compound & symmetry & system & method & lowest Γ-point phonon frequency excluding acoustic modes (imaginary reported as negative) [1/cm] \\
\hline
Ga$_3$AlPAs$_3$ & P3m1 & - & GFN1-xTB (tight binding) & 41.28 \\
WMo3Te8 & Imm2 & +1.5% biaxial strain in the (010) plane & r²SCAN+rVV10 & 22.90 \\
BaMgLa$_2$O$_5$ & Immm & - & MACE-MPA-0 (machine-learned potential) & -36.41 \\
V5Pt3 & P-4m2 & - & HSE06 & 86.28 \\